formula  symmetry  functional  remark  energy of mixing from MgWSe4 and MgMoSe4 in the C2/c structure [meV/atom]
Mg2 Mo1 Se8 W1  C2  rVV10  doubtful: the cell and its end members may not have kept one structure  -0.008